With LDA, we obtain for Cd<sub>3</sub>Ga<sub>2</sub>SiO<sub>8</sub> (Cm) (remark: doubtful) a hole effective mass m<sub>h</sub>* harmonically averaged over directions of 2.006 m0. Calculations on the V-Al compound VAl (P-6m2) (+4.5% (0001) biaxial strain, out-of-plane dimension fixed) with WC yield a DOS within ~0.2 eV of E<sub>F</sub> of 0.774 states/eV per atom and an average band velocity magnitude at E<sub>F</sub> of 3.440 10⁵ m/s.